First-principles data

Benzaldehyde adsorbed on a-Si₃N₄ slab terminated by NH₂ (4.3 nm⁻²) and NH (4.3 nm⁻²) (1.16 nm² supercell, gas pressure 10 Pa) was studied in transition-state theory on r2SCAN+rVV10 (remark: not checked against measurements; one patch of a glass that a learned potential made; the slab has a lower form), where its log10 of the equilibrium fractional coverage by the intact molecule, ignoring reactions (250 °C) equals -6.0.
Within transition-state theory on HSE06-D3(BJ)//r2SCAN+rVV10, butanethiol adsorbed on non-crystalline SiO₂ with 4.1 surface OH groups per square nanometer (1.45 nm² supercell, gas pressure 10 Pa) (remark: not checked against measurements; one patch of a glass that a learned potential made; the slab has a lower form) is found to have a log10 of the equilibrium fractional coverage by the intact molecule, ignoring reactions (250 °C) of -4.3.
Tetrakis(dimethylamido)hafnium adsorbed on a full inhibitor layer of iodoethane (bound by EtI → C2H4* + I* + ½ H2; 2.5 per nm²) on clean Ru(0001) (1.57 nm² supercell, gas pressure 10 Pa) was studied in transition-state theory on rev-vdW-DF2//r2SCAN+rVV10 (remark: not checked against measurements; with estimated vibrations), where its log10 of the equilibrium fractional coverage by the intact molecule, ignoring reactions (250 °C) equals -8.3.
Bis(ethylcyclopentadienyl)ruthenium adsorbed on a full inhibitor layer of bis(dimethylamino)dimethylsilane (bound by SiMe2(NMe2)2 → SiC4H12N* + C2H6N*; 1.1 per nm²) on TiN (100), bare (1.78 nm² supercell, gas pressure 10 Pa) was studied in transition-state theory on rev-vdW-DF2//r2SCAN+rVV10 (remark: not checked against measurements; with estimated vibrations), where its log10 of the equilibrium fractional coverage by the intact molecule, ignoring reactions (250 °C) equals -8.9.
Within transition-state theory on rev-vdW-DF2//r2SCAN+rVV10, tetrakis(dimethylamido)hafnium adsorbed on a full inhibitor layer of trimethylamine (bound by NMe3 → C3H8N* + ½ H2; 3.4 per nm²) on clean W(110) (1.48 nm² supercell, gas pressure 10 Pa) (remark: not checked against measurements; with estimated vibrations) is found to have a log10 of the equilibrium fractional coverage by the intact molecule, ignoring reactions (250 °C) of -10.2.
Trimethylgallium adsorbed on non-crystalline Al₂O₃ with 7.2 surface OH groups per square nanometer (1.11 nm² supercell, gas pressure 10 Pa) was studied in transition-state theory on optB88-vdW//r2SCAN+rVV10 (remark: not checked against measurements; includes a surface proton's move; one patch of a glass that a learned potential made; the slab has a lower form), where its log10 of the equilibrium fractional coverage by the intact molecule, ignoring reactions (250 °C) equals -3.3.
FC6H4NH2 adsorbed on non-crystalline HfO₂ with 6.7 surface OH groups per square nanometer (1.19 nm² supercell, gas pressure 10 Pa) was studied in transition-state theory on r2SCAN+rVV10 (remark: not checked against measurements; one patch of a glass that a learned potential made), where its log10 of the equilibrium fractional coverage by the intact molecule, ignoring reactions (250 °C) equals -1.6.
Within transition-state theory on r2SCAN+rVV10, H2 adsorbed on a full inhibitor layer of (dimethylamino)trimethylsilane (bound by SiMe3(NMe2) → SiC5H14N* + ½ H2; 2.0 per nm²) on clean Mo(110) (1.54 nm² supercell, gas pressure 10 Pa) (remark: this method missed its lab check on layers' densities and losses) is found to have a log10 of the equilibrium fractional coverage by the intact molecule, ignoring reactions (250 °C) of -7.7.
Within transition-state theory on optB88-vdW//r2SCAN+rVV10, MoCl5 adsorbed on a full inhibitor layer of butylphosphonic acid (bound by BuPO3H2 → PC4H10O3* + ½ H2; 5.4 per nm²), less one molecule per cell, on bare Cu(111) (1.48 nm² cell, gas at 10 Pa) (remark: not checked against measurements; each molecule is taken to wait as the bound ion; the adsorbed precursor is ionized, so this holds only at about one per cell; the reference layer relaxed to a lower form; with estimated vibrations) is found to have a log10 of the equilibrium fractional coverage by the intact molecule, ignoring reactions (400 °C) of -4.8.